Computed values

LAK run on CdPbTe2 [P4/mmm, No. 123] finished: heat of formation = -0.40 eV atom⁻¹